the reaction CH3NCH* + O* → CH3NC* + OH* on Ru(0001) | r²SCAN+rVV10//rev-vdW-DF2 (remark: the same calculation in rev-vdW-DF2 missed its lab check) | Ea relative to separately adsorbed reactants: 2.03 eV
reaction MoH2Cp2* + O* → MoH2(Cp)* + cyclo[CH(O)CHCHCHCH]* on Mo(110) precovered with 11.4 O per nm², 1.75 nm² cell | rev-vdW-DF2 (remark: this method missed its lab check on clean surfaces' barriers; the layer rearranges into a lower form than its reference; the layer has a lower arrangement that the search missed; the barrier may be far too high, as the path may not begin at the reactant's lowest pose; the barrier may be too low, as DFT didn't follow the whole path; DFT didn't follow the whole path) | Ea relative to separately adsorbed reactants: 1.78 eV